DFT results

crystal & symmetry & method & result \\
\hline
C$_{3}$H$_{5}$CdCl$_{3}$N$_{2}$ & C2/c & r2SCAN+rVV10 & electrons per atom (filled shells, H 1s) 0.6; band centre from the valence band top (filled shells, H 1s) -7.08 eV; electrons per atom (filled shells, Cl 3p) 5.7; band centre from the valence band top (filled shells, Cl 3p) -1.25 eV \\
NaPbPdF$_{6}$ & P4$_{2}$nm & r²SCAN & electrons per atom (filled shells, F 2p) 5.6; band centre from the valence band top (filled shells, F 2p) -3.87 eV \\
La$_{7}$VO$_{7}$Se$_{5}$ & Cmcm & r²SCAN & electrons per atom (filled shells, La 5d) 1.3; band centre from the valence band top (filled shells, La 5d) -3.52 eV; electrons per atom (filled shells, La 4f) 0.2; band centre from the valence band top (filled shells, La 4f) -2.70 eV; electrons per atom (filled shells, V 3d) 3.3; band centre from the valence band top (filled shells, V 3d) -1.94 eV \\
KNiFe$_{2}$Cl$_{8}$ & C2/m & r2SCAN+U+rVV10 & electrons per atom (filled shells, K 3p) 6.0; band centre from the Fermi level (filled shells, K 3p) -12.89 eV; electrons per atom (filled shells, Ni 3d) 8.3; band centre from the Fermi level (filled shells, Ni 3d) -4.47 eV; electrons per atom (filled shells, Fe 3d) 6.0; band centre from the Fermi level (filled shells, Fe 3d) -5.51 eV \\
HfWZn$_{4}$ & F$\bar{4}$3m & r²SCAN & electrons per atom (filled shells, Hf 5d) 3.7; band centre from the Fermi level (filled shells, Hf 5d) -1.82 eV; electrons per atom (filled shells, W 5d) 5.5; band centre from the Fermi level (filled shells, W 5d) -1.31 eV; electrons per atom (filled shells, Zn 3d) 9.9; band centre from the Fermi level (filled shells, Zn 3d) -7.41 eV \\
Hf$_{2}$MnCo$_{5}$B$_{2}$ & P4/mbm & r²SCAN & electrons per atom (filled shells, B 2p) 2.7; band centre from the Fermi level (filled shells, B 2p) -4.39 eV \\
Ca4Bi2O9 & P-3c1 & r²SCAN & electrons per atom (filled shells, Bi 6s) 1.0; band centre from the valence band top (filled shells, Bi 6s) -8.13 eV; electrons per atom (filled shells, Bi 6p) 1.1; band centre from the valence band top (filled shells, Bi 6p) -3.28 eV; electrons per atom (filled shells, O 2p) 5.1; band centre from the valence band top (filled shells, O 2p) -1.29 eV \\
NbFeB$_{3}$ & Cmcm & r²SCAN & electrons per atom (filled shells, Nb 4d) 4.1; band centre from the Fermi level (filled shells, Nb 4d) -4.61 eV; electrons per atom (filled shells, Fe 3d) 6.7; band centre from the Fermi level (filled shells, Fe 3d) -2.73 eV; electrons per atom (filled shells, B 2p) 2.5; band centre from the Fermi level (filled shells, B 2p) -5.75 eV \\
Sc5PdAl4 & P4/mmm & r²SCAN & electrons per atom (filled shells, Sc 3d) 1.9; band centre from the Fermi level (filled shells, Sc 3d) -1.98 eV; electrons per atom (filled shells, Pd 4d) 9.3; band centre from the Fermi level (filled shells, Pd 4d) -3.71 eV; electrons per atom (filled shells, Al 3p) 2.4; band centre from the Fermi level (filled shells, Al 3p) -2.70 eV \\
PbVO2(SeO3)F & Pbca & r²SCAN & electrons per atom (filled shells, Pb 6s) 1.9; band centre from the valence band top (filled shells, Pb 6s) -4.68 eV; electrons per atom (filled shells, Pb 6p) 0.7; band centre from the valence band top (filled shells, Pb 6p) -3.35 eV; electrons per atom (filled shells, V 3d) 2.9; band centre from the valence band top (filled shells, V 3d) -3.13 eV \\
NaTaSeS & P63mc & r²SCAN & electrons per atom (filled shells, Ta 5d) 4.0; band centre from the valence band top (filled shells, Ta 5d) -3.38 eV; electrons per atom (filled shells, Se 4p) 4.6; band centre from the valence band top (filled shells, Se 4p) -4.40 eV; electrons per atom (filled shells, S 3p) 4.7; band centre from the valence band top (filled shells, S 3p) -4.79 eV \\
K$_{4}$H$_{3}$Cl & Cmmm & r2SCAN+rVV10 & electrons per atom (filled shells, K 3p) 6.0; band centre from the valence band top (filled shells, K 3p) -12.93 eV; electrons per atom (filled shells, H 1s) 1.6; band centre from the valence band top (filled shells, H 1s) -0.35 eV; electrons per atom (filled shells, Cl 3p) 5.8; band centre from the valence band top (filled shells, Cl 3p) -2.73 eV \\